Simulation summary

VASP (PBEsol with hybrid band edges) predicts that Ga2O3, doped with 10^18.5 cm⁻³ Mg, grown at 1300 °C with anion share 1 has an acceptor energy level of 1.14 eV. VASP (PBEsol with hybrid band edges) gives cubic GaN doped with magnesium to a concentration of 10^15 cm⁻³ and annealed at 1000 °C after growth at 1100 °C, anion share 1 and a hydrogen pressure of 10^0 bar (remark: hydrogen from H2 or its compound with the anion, whichever gives it the lower chemical potential) an acceptor energy level of 0.127 eV. VASP (PBEsol) gives silicon (dopant: gallium, concentration: 10^20.7 atoms/cm³, growth temperature: 875 °C) an acceptor energy level of 0.0362 eV and a chemical-potential supersaturation of 0.380 eV. HSE (33% exact exchange) with charged-cell correction gives ZnO grown in a hydrogen ambient (10^−2 bar, 900 °C, anion share 0.9) with Li at a doping level of 10^15 cm⁻³ (remark: hydrogen from H2 or its compound with the anion, whichever gives it the lower chemical potential) an acceptor energy level of 0.499 eV. HSE (33% exact exchange) gives Na-doped SnSe (10^19.6 cm⁻³) grown at 550 °C with an anion share of 1 an acceptor energy level of 0.00300 eV. HSE (33% exact exchange) with Kumagai-Oba correction predicts that Be-doped GaAs (10^20.18 cm⁻³) grown at 900 °C with an anion share of 0.6 has an acceptor energy level of 0.0205 eV. VASP (PBEsol) gives K-doped Cu2O (10^15.1 cm⁻³) grown at 880 °C with an anion share of 0 an acceptor energy level of 0.145 eV. VASP (PBEsol with hybrid band edges) gives GeO2 grown in a hydrogen ambient (10^0 bar, 900 °C, anion share 1) with Al at a doping level of 10^15.6 cm⁻³ (remark: hydrogen from H2 or its compound with the anion, whichever gives it the lower chemical potential) an acceptor energy level of 0.313 eV.